At the DFT-PBE level, InAlO₃ (Cc, monoclinic) (+3% [010] uniaxial strain, lateral dimensions fixed) (remark: doubtful) shows a hole effective mass (harmonic mean over directions) of 9.181 m0.
According to DFT (r2SCAN), ScSnGeSbSe₅ (P3m1, trigonal) (+2% equibiaxial strain in (0001), other strain components zero) has a hole effective mass (harmonic mean over directions) of 0.485 m0.